| crystal | space group | system | method | remark | formation energy [eV] |
|---|---|---|---|---|---|
| Fr4ClBr3 | Pm-3m | neutral Br vacancy, 32-atom cell, from the pure elements | r2SCAN+D3(BJ)-ATM | doubtful: it includes the strain energy of another functional's geometry | 4.38 |
| Cd7HgSe7Te | Cm | neutral Se vacancy (site 5 of 7), 32-atom cell, from the pure elements | GGA-PBEsol | - | 2.69 |